DFT results

Calculations on MgHgZn2Se4 [I-42m] with r2SCAN+rVV10 yield a mean onsite force constant of the magnesium atoms of 104 N/m, a mean onsite force constant of the mercury atoms of 76 N/m, a mean onsite force constant of the zinc atoms of 94 N/m and a mean onsite force constant of the selenium atoms of 127 N/m.
With r2SCAN+rVV10, we obtain for Na4LiCe3Se8 (sodium lithium cerium selenide) [R-3m] a mean onsite force constant of the sodium atoms of 29 N/m, a mean onsite force constant of the lithium atoms of 11 N/m, a mean onsite force constant of the cerium atoms of 141 N/m and a mean onsite force constant of the selenium atoms of 67 N/m.
With r2SCAN, we obtain for La3OsO7 [Cmcm] a mean onsite force constant of the lanthanum atoms of 188 N/m, a mean onsite force constant of the osmium atoms of 562 N/m and a mean onsite force constant of the oxygen atoms of 160 N/m.
Calculations on Na2CN2 [C2/m] with r2SCAN yield a mean onsite force constant of the sodium atoms of 53 N/m, a mean onsite force constant of the carbon atoms of 848 N/m and a mean onsite force constant of the nitrogen atoms of 467 N/m.
Calculations on La2CuTiS5 (lanthanum copper titanium sulfide) [Cmc21] with r2SCAN yield a mean onsite force constant of the lanthanum atoms of 117 N/m, a mean onsite force constant of the copper atoms of 83 N/m, a mean onsite force constant of the titanium atoms of 122 N/m and a mean onsite force constant of the sulfur atoms of 116 N/m.
Calculations on AgCdAlTe3 [Cm] with r2SCAN+rVV10 yield a mean onsite force constant of the silver atoms of 54 N/m, a mean onsite force constant of the cadmium atoms of 79 N/m, a mean onsite force constant of the aluminum atoms of 128 N/m and a mean onsite force constant of the tellurium atoms of 115 N/m.
With r2SCAN, we obtain for orthorhombic samarium fluoride a mean onsite force constant of the samarium atoms of 254 N/m and a mean onsite force constant of the fluorine atoms of 108 N/m.
With r2SCAN, we obtain for Y2RuO6 (yttrium ruthenium oxide) [P21/c] a mean onsite force constant of the yttrium atoms of 181 N/m, a mean onsite force constant of the ruthenium atoms of 613 N/m and a mean onsite force constant of the oxygen atoms of 190 N/m.
With r2SCAN+rVV10, we obtain for BaSr2CaSe4 (barium strontium calcium selenide) [P2/m] a mean onsite force constant of the barium atoms of 93 N/m, a mean onsite force constant of the strontium atoms of 76 N/m, a mean onsite force constant of the calcium atoms of 53 N/m and a mean onsite force constant of the selenium atoms of 72 N/m.
Calculations on MnSnGeO6 [P42nm] with r2SCAN+U yield a mean onsite force constant of the manganese atoms of 440 N/m, a mean onsite force constant of the tin atoms of 450 N/m, a mean onsite force constant of the germanium atoms of 371 N/m and a mean onsite force constant of the oxygen atoms of 262 N/m.
With r2SCAN, we obtain for the Ca-Pd-Ag compound Ca2Pd2Ag [Immm] a mean onsite force constant of the calcium atoms of 60 N/m, a mean onsite force constant of the palladium atoms of 82 N/m and a mean onsite force constant of the silver atoms of 84 N/m.
Calculations on Y3ONSe2 [C2/m] with r2SCAN yield a mean onsite force constant of the yttrium atoms of 186 N/m, a mean onsite force constant of the oxygen atoms of 158 N/m, a mean onsite force constant of the nitrogen atoms of 198 N/m and a mean onsite force constant of the selenium atoms of 102 N/m.
With r2SCAN, we obtain for MgAs2O6 [P63/mcm] a mean onsite force constant of the magnesium atoms of 85 N/m, a mean onsite force constant of the arsenic atoms of 636 N/m and a mean onsite force constant of the oxygen atoms of 294 N/m.
Calculations on Ni3VO4(AsO4) [C2/m] with r2SCAN+U yield a mean onsite force constant of the nickel atoms of 200 N/m, a mean onsite force constant of the vanadium atoms of 731 N/m, a mean onsite force constant of the arsenic atoms of 722 N/m and a mean onsite force constant of the oxygen atoms of 252 N/m.
With r2SCAN, we obtain for B19 MoRh a mean onsite force constant of the molybdenum atoms of 173 N/m and a mean onsite force constant of the rhodium atoms of 209 N/m.
Calculations on Ca4As2Te [Fd-3m] with r2SCAN+rVV10 yield a mean onsite force constant of the calcium atoms of 77 N/m, a mean onsite force constant of the arsenic atoms of 100 N/m and a mean onsite force constant of the tellurium atoms of 61 N/m.
With r2SCAN, we obtain for La3Si2O8F [C2/c] a mean onsite force constant of the lanthanum atoms of 190 N/m, a mean onsite force constant of the silicon atoms of 749 N/m, a mean onsite force constant of the oxygen atoms of 265 N/m and a mean onsite force constant of the fluorine atoms of 49 N/m.
With r2SCAN+U, we obtain for Ba2BiFeO6 (barium bismuth iron oxide) [Fm-3m] a mean onsite force constant of the barium atoms of 103 N/m, a mean onsite force constant of the bismuth atoms of 437 N/m, a mean onsite force constant of the iron atoms of 188 N/m and a mean onsite force constant of the oxygen atoms of 126 N/m.
With r2SCAN, we obtain for MgZn2TeO6 [C2/c] a mean onsite force constant of the magnesium atoms of 177 N/m, a mean onsite force constant of the zinc atoms of 180 N/m, a mean onsite force constant of the tellurium atoms of 747 N/m and a mean onsite force constant of the oxygen atoms of 243 N/m.
Calculations on BaLaCrO4 (barium lanthanum chromium oxide) [I4mm] with r2SCAN+U yield a mean onsite force constant of the barium atoms of 149 N/m, a mean onsite force constant of the lanthanum atoms of 166 N/m, a mean onsite force constant of the chromium atoms of 346 N/m and a mean onsite force constant of the oxygen atoms of 152 N/m.
Calculations on Ta5Ge3 (tantalum germanide) [I4/mcm] with r2SCAN yield a mean onsite force constant of the tantalum atoms of 214 N/m and a mean onsite force constant of the germanium atoms of 197 N/m.
With r2SCAN, we obtain for B13N2 [C2/m] a mean onsite force constant of the boron atoms of 376 N/m and a mean onsite force constant of the nitrogen atoms of 518 N/m.
With r2SCAN, we obtain for Rb2Co3S4 (rubidium cobalt sulfide) [Ibam] a mean onsite force constant of the rubidium atoms of 29 N/m, a mean onsite force constant of the cobalt atoms of 128 N/m and a mean onsite force constant of the sulfur atoms of 117 N/m.
Calculations on zinc silicate-IV with r2SCAN yield a mean onsite force constant of the zinc atoms of 183 N/m, a mean onsite force constant of the silicon atoms of 711 N/m and a mean onsite force constant of the oxygen atoms of 301 N/m.
With r2SCAN, we obtain for Ca4AsNSe [I4mm] a mean onsite force constant of the calcium atoms of 92 N/m, a mean onsite force constant of the arsenic atoms of 76 N/m, a mean onsite force constant of the nitrogen atoms of 154 N/m and a mean onsite force constant of the selenium atoms of 57 N/m.
With r2SCAN+rVV10, we obtain for CsGaS2-mC16 [C2/c] a mean onsite force constant of the cesium atoms of 24 N/m, a mean onsite force constant of the gallium atoms of 197 N/m and a mean onsite force constant of the sulfur atoms of 123 N/m.
With r2SCAN, we obtain for tribarium tungstate (Ba3WO6) [P-1] a mean onsite force constant of the barium atoms of 103 N/m, a mean onsite force constant of the tungsten atoms of 555 N/m and a mean onsite force constant of the oxygen atoms of 166 N/m.
Calculations on NiO [Fm-3m] with r2SCAN+U yield a mean onsite force constant of the nickel atoms of 206 N/m and a mean onsite force constant of the oxygen atoms of 173 N/m.
With r2SCAN, we obtain for TlAgZnF6 (thallium silver zinc fluoride) [P-31c] a mean onsite force constant of the thallium atoms of 284 N/m, a mean onsite force constant of the silver atoms of 53 N/m, a mean onsite force constant of the zinc atoms of 170 N/m and a mean onsite force constant of the fluorine atoms of 91 N/m.
Calculations on barium triflate (BaC2S2O6F6) [C2/c] with r2SCAN+rVV10 yield a mean onsite force constant of the barium atoms of 87 N/m, a mean onsite force constant of the carbon atoms of 765 N/m, a mean onsite force constant of the sulfur atoms of 1247 N/m, a mean onsite force constant of the oxygen atoms of 382 N/m and a mean onsite force constant of the fluorine atoms of 280 N/m.
Calculations on Ca4Sn3GeN8 [R-3m] with r2SCAN yield a mean onsite force constant of the calcium atoms of 147 N/m, a mean onsite force constant of the tin atoms of 279 N/m, a mean onsite force constant of the germanium atoms of 160 N/m and a mean onsite force constant of the nitrogen atoms of 182 N/m.
With r2SCAN, we obtain for BeO [F-43m] a mean onsite force constant of the beryllium atoms of 278 N/m and a mean onsite force constant of the oxygen atoms of 339 N/m.